* SrPtO3 (R-3), (11-20) surface, 8.3 Å film: HSEsol+SOC VBM depth below vacuum 5.6 eV
* intermetallic Ca$_2$Rh$_3$NiGa$_4$ (#115), neutral missing Ga atom (v$_\text{Ga}$) (site 2 of 3), pure-element reservoirs, 30-atom supercell: r2SCAN meta-GGA formation enthalpy 2.1 eV
* chromium boride (Cr$_2$B) (#140): DFT (PBEsol) DOS near E$_F$ (about ±0.4 eV) 0.826 states/eV per atom
* intermetallic EuZn$_2$Sn$_2$ (#129): HSE06 hybrid DFT calculated energy gap 0.0 eV
* rutile VO$_2$: PBEsol+DMFT largest persistent d-electron local moment in the paramagnet 0.646 μB, largest instantaneous d-electron local moment 1.571 μB
* intermetallic Pt$_5$Zn (#123): vdW-DF3-opt2 (remark: doubtful: it includes the strain energy of another functional's geometry) enthalpy of formation -0.2 eV atom⁻¹
* VSe$_2$H, neutral missing H atom (Va$_\text{H}$) in a sheet, periodic cell with 48 atoms: DFT (PBEsol) VBM depth below vacuum 5.5 eV
* intermetallic CaZrIr$_2$ (#123): r²SCAN+SOC enthalpy of formation -0.7 eV atom⁻¹
* lead hafnium tin oxide (Pb$_3$Hf$_2$SnO$_9$) (#156), S replacing O (S$_\text{O}$) (site 2 of 3), substituted fraction x = 1/18: HSE06 hybrid DFT (remark: doubtful: it includes the strain energy of another functional's geometry) ΔE$_{sub}$ 3.2 eV
* lanthanum arsenide (LaAs$_2$) (#14), (010) surface plane, 13.7 Å slab: PET-MAD-S 1.6+D3(BJ) (machine-learned potential) γ$_{surf}$ 1.0 J m-2
* V$_4$SbSe$_8$ (#216): optPBE-vdW DOS near E$_F$ (about ±0.4 eV) 0.512 states/eV per atom, electron spin polarization in an energy window around E$_F$ 63.88 %, highest spin magnetic moment among all atomic sites 1.798 μB
* intermetallic Y$_2$Pd$_2$Cu$_3$ (#12), (100) surface plane, 13.3 Å slab: r2SCAN meta-GGA mean nearest-neighbour (NN) spacing 2.600 angstrom, z$_{max}$ − z$_{min}$ of the slab's atomic positions 11.44 angstrom, shortest interatomic distance 2.448 angstrom
* hafnium titanium telluride (Hf$_2$TiTe$_6$) (#12): rVV10 bulk elastic modulus 28 GPa
* La3RhAl3Ge2 (P31m), neutral N interstitial, 27-atom cell, from the pure elements: DFT (PBEsol) formation enthalpy -0.8 eV
* zinc vanadium oxide (Zn$_2$VO$_4$) (#74), In replacing Zn (In$_\text{Zn}$) (6-fold site), substituted fraction x = 1/8: r2SCAN meta-GGA a-axis lattice constant 5.971 angstrom, cell parameter along the b axis 5.832 angstrom, cell length c 8.657 angstrom, mean distance between the dopant and its 6 nearest neighbours 2.141 angstrom, per-atom volume change ΔV/V$_0$ 1.981 %
* BaSI (#12), (010) surface plane, 6.4 Å slab: DFT (PBEsol) γ$_{surf}$ 0.2 J m-2
* NbCrN (P4/nmm), (101) surface, 11.1 Å film: PBEsol+DMFT largest persistent d-electron local moment in the paramagnet 1.242 μB, largest instantaneous d-electron local moment 2.472 μB, quasi-particle mass in units of the bare band mass 1.569
* YTaIr2Sb2 (Pmn21), (100) surface, 11.2 Å film: r2SCAN meta-GGA γ$_{surf}$ 1.6 J m-2
* RhNiAuIn (F-43m), Cd substituting for Au, 1 in 8: MACE-MPA-0 (machine-learned potential) ΔE$_{sub}$ -0.3 eV
* Mg$_4$Hf$_2$Zr$_2$Cu$_3$AgIn$_4$ (#35): r2SCAN meta-GGA average nearest-neighbor distance around Zr (CN = 14) 3.131 angstrom
* intermetallic Ca$_5$Pb$_3$ (#193), Ga replacing Pb (Ga$_\text{Pb}$), substituted fraction x = 1/12: DFT-LDA ΔE$_{sub}$ 0.8 eV
* CmSe$_2$ (#129), As replacing Se (As$_\text{Se}$) (8-fold site), substituted fraction x = 1/16: DFT (PBEsol) a-axis lattice constant 4.038 angstrom, cell length c 8.347 angstrom, mean distance between the dopant and its 8 nearest neighbours 2.888 angstrom, per-atom volume change ΔV/V$_0$ -0.058 %
* intermetallic TiAg$_2$Cu$_3$Al$_4$ (#8), Li replacing Ag (Li$_\text{Ag}$) (13-fold site), substituted fraction x = 1/6: r²SCAN+SOC (remark: doubtful: it includes the strain energy of another functional's geometry) ΔE$_{sub}$ -0.4 eV
* barium copper gold oxide (Ba$_2$CuAuO$_4$) (#123), neutral Cu self-interstitial (Cu$_\text{i}$), periodic cell with 32 atoms: r2SCAN meta-GGA maximum displacement of a host atom from its unrelaxed position 0.783 angstrom
* scandium silver aluminum germanide (Sc$_3$AgAl$_3$Ge$_2$) (#157): r²SCAN+SOC DOS near E$_F$ (about ±0.4 eV) 0.455 states/eV per atom
* calcium rhodium aluminum silicide (Ca$_2$Rh$_4$AlSi$_3$) (#21), As replacing Si (As$_\text{Si}$) (4-fold site), substituted fraction x = 1/9: MS-PBEl (remark: doubtful: it includes the strain energy of another functional's geometry) ΔE$_{sub}$ 0.0 eV
* intermetallic VNi (#123): PET-OMat-S (machine-learned potential) softest optical mode frequency at q = 0 (negative if unstable) 202.2 cm⁻¹
* β-SbO2 (C2/c), (001) surface, 9.1 Å film: DFT (PBEsol) work function 5.4 eV
* CdZn3STe3 (Pm), neutral Te vacancy (site 2 of 3), 32-atom cell, from the pure elements: r²SCAN-L (remark: doubtful: it includes the strain energy of another functional's geometry) formation enthalpy 3.2 eV
* tantalum tungsten oxide (Ta$_2$WO$_6$) (#136), (001) surface plane, 8.5 Å slab: DFT (PBEsol) work function 3.3 eV
* MgPd4Zn3 (P4/mmm): HSE12 C$_{33}$ 163.3 GPa, C$_{44}$ 79.77 GPa, Poisson's ratio (Hill) 0.308
* ordered GaP$_{0.2}$Sb$_{0.8}$ (#44), (100) surface plane, 6.3 Å slab: DFT-LDA (remark: doubtful: it includes the strain energy of another functional's geometry) γ$_{surf}$ 0.7 J m-2